mBEEF run on Ca2MgPd2 (space group Immm), +2.4% biaxial strain in the (001) plane finished: density of states within about 0.2 eV of the Fermi level = 0.406 states/eV per atom, energy relative to the unstrained cell = 9.299 meV/atom, mean in-plane stress, positive in tension = 2.379 GPa
PET-OMat-S+D3(BJ) (machine-learned potential) run on Hf2ZrSnSe8 (space group P3m1, no. 156), +3.6% shear strain between [11-20] and [0001] finished: energy relative to the unstrained cell = 1.374 meV/atom, shear stress = 0.480 GPa
r2SCAN-L run on Sc3Bi2Se (space group Immm, no. 71) finished: volume = 25 Å³/atom
HSE06 run on Ba2CuAu (space group P63/mmc), -0.75% uniaxial strain along [1-100] finished: density of states within about 0.2 eV of the Fermi level = 0.506 states/eV per atom, energy relative to the unstrained cell = 0.264 meV/atom, uniaxial stress, positive in tension = -0.272 GPa
r2SCAN+rVV10 run on Fe3Sn2Pb (space group P-6m2, no. 187) finished: density of states within about 0.2 eV of the Fermi level = 0.494 states/eV per atom, spin polarisation near the Fermi level = -12.47 %, largest spin moment on one atom = 2.688 μB
PET-MAD-S 1.6 (machine-learned potential) run on ordered Ta0.75Nb0.25Ga (space group Cm, no. 8) finished: transverse speed of sound in a polycrystal = 2.395 km/s, elastic Debye temperature = 314.4 K
r2SCAN run on TiVWSi6 (space group Fmm2, no. 42) finished: density = 6.243 g/cm³, mean distance to the nearest neighbour = 2.574 Å, lattice constant a = 4.507 Å, lattice constant b = 7.893 Å, lattice constant c = 13.49 Å, mean distance from the Ti site to its 10 nearest neighbours = 2.621 Å
SevenNet-l3i5 (machine-learned potential) run on BaLaAl2O6 (space group Fm-3m, no. 225) finished: shear modulus (Hill average) = 78.38 GPa, Young's modulus (Hill average) = 203.3 GPa, elastic constant C11 = 234.6 GPa, elastic constant C12 = 132.6 GPa, elastic constant C44 = 104.5 GPa, Poisson's ratio (Hill average) = 0.297
MACE-MPA-0 (machine-learned potential) run on ZrCo2P2 (space group I4/mmm) finished: volume = 13 Å³/atom
HSE06 run on La2Co2NiPtAs4 (space group C222, no. 21) (remark: doubtful) finished: energy of formation = -1.0 eV/atom
LDA run on RbHS (space group P21/m, no. 11), on the lattice of KHS finished: calculated band gap = 2.9 eV
PBEsol run on PbGe7 (space group R3) finished: elastic constant C33 = 111.0 GPa, elastic constant C44 = 30.64 GPa, Poisson's ratio (Hill average) = 0.254, longitudinal speed of sound in a polycrystal = 3.666 km/s, transverse speed of sound in a polycrystal = 2.106 km/s, elastic Debye temperature = 246.9 K
PET-MAD-S 1.6 (machine-learned potential) run on CsAlTe2 (space group I4/mcm, no. 140) finished: energy of formation = -1.0 eV/atom
PBEsol run on Mg2PdAg (space group P4/mmm, no. 123) finished: density of states within about 0.2 eV of the Fermi level = 0.343 states/eV per atom, shear modulus (Hill average) = 31.01 GPa, Young's modulus (Hill average) = 83.01 GPa, elastic constant C11 = 103.8 GPa, elastic constant C12 = 78.69 GPa, elastic constant C13 = 77.67 GPa
HSE06 run on NaAlTe2 (space group C2, no. 5) finished: calculated band gap = 2.9 eV
r2SCAN+D3(BJ) run on Ti3S5O (space group P31m, no. 157) finished: energy of formation = -1.8 eV/atom
HSE06 run on In5Al2P4As3 (space group R3m, no. 160) finished: lattice constant a = 4.146 Å, lattice constant c = 71.24 Å, density = 4.588 g/cm³, mean distance to the nearest neighbour = 2.505 Å, shortest distance from As to its first shell of neighbours = 2.448 Å, longest distance from As to its first shell of neighbours = 2.643 Å
AM05 run on TiPt2 (space group Cmcm, no. 63) finished: calculated band gap = 0.0 eV
OFR2 run on TiCuGe (space group P4/nmm, no. 129) (remark: doubtful: it includes the strain energy of another functional's geometry) finished: energy of formation = -0.5 eV/atom
HSE06 run on CdSn (space group Pm-3m, no. 221), on the lattice of InSn finished: calculated band gap = 0.0 eV
HSE06 run on ZrIrCu (space group Cmcm), at 15 GPa finished: density of states within about 0.2 eV of the Fermi level = 0.459 states/eV per atom
HSE06 run on Cs2GeP2 (space group Ibam, no. 72), -3.6% biaxial strain in the (100) plane, other dimensions held finished: lowest optical phonon at the zone centre (negative if imaginary) = 42.82 cm⁻¹
SG4 run on IrPtSn4 (space group P4/mmm, no. 123), +0.8% biaxial strain in the (001) plane finished: energy relative to the unstrained cell = 1.567 meV/atom, mean in-plane stress, positive in tension = 1.501 GPa
MACE-MPA-0 (machine-learned potential) run on Ba2IrO4 (space group I4/mmm, no. 139) (remark: without LO-TO splitting) finished: top optical phonon = 488 cm-1